DFT results

Within r²SCAN+rVV10, H2O adsorbed on a full inhibitor layer of aniline (bound by aniline + OH* → C6H6N* + H2O; 3.8 per nm²) on disordered RuO2 layer on Ru(0001), with 3.8 OH per nm² (a model of ruthenium's native oxide) (1.57 nm² cell) (remark: its electronic state is in doubt; one patch of a glass that a learned potential made) is found to have a nearest-neighbour distance from the molecule's O to surface Ru of 2.21 angstrom, a nearest-neighbour distance from the molecule's H to surface O of 1.48 angstrom, a nearest-neighbour distance from the molecule's O to surface H of 2.20 angstrom, a largest relative O–H bond length change (elongation) in the adsorbed molecule of 7 % and a net Bader charge on the adsorbed molecule of 0.07 e.
MoO2Cl2 adsorbed on a full inhibitor layer of (dimethylamino)trimethylsilane (bound by SiMe3(NMe2) → SiC5H14N* + ½ H2; 2.2 per nm²), less one molecule per cell, on clean (10-10) facet of Ru (0.92 nm² cell) was studied in r²SCAN+rVV10 (remark: r2SCAN+rVV10's magnetism here may be an artefact), where its nearest-neighbour distance from the molecule's O to surface Ru equals 1.97 angstrom, its nearest-neighbour distance from the molecule's Mo to surface Ru equals 2.53 angstrom, its z(Mo, precursor) − z(top heavy atom, undisturbed layer) equals -2.9 angstrom and its net Bader charge on the adsorbed molecule equals -1.07 e.